Task: estimate the Boltzmann equation in r2SCAN result for monoclinic Ag₃In₂GaSe₆ (C2).
Answer: maximum-to-minimum directional phonon thermal conductivity ratio at 300 K from the r²SCAN functional 1.22, lattice thermal conductivity along the least conductive direction at 300 K (r2SCAN) 0.57 W/mK, average frequency-normalised phonon broadening at 300 K at the r2SCAN level 6.0 % and average κL at 300 K (BTE, r2SCAN) 0.64 W/mK